Crystal; Symmetry; Functional; Remark; Theoretical band gap [eV]
Sc2MnCdC; P4/mmm; HSE03; "not the ground state; doubtful"; 0.0